| compound | symmetry | method | remark | result |
|---|---|---|---|---|
| DyLiSe₂ | R3̄m | DFT-HSE06 | 4f levels left out | calculated band gap 2.27 eV |
| SeOF2 | Pca21 | DFT-r2SCAN | - | electronic permittivity by r2SCAN 2.61 |